Simulation summary

crystal; symmetry; observed; method; result
Ba3V2S8; #166; -; HSEsol; "computed minimum direct band gap 2.34 eV; mass per unit volume 3.93 g cm⁻³; E_compound − E_competing phases 43 meV/atom"
fluorite-type SnO2; -; SnO2 (rutile, P42/mnm): band gap = 3.7 eV; r2SCAN meta-GGA; computed minimum direct band gap 2.27 eV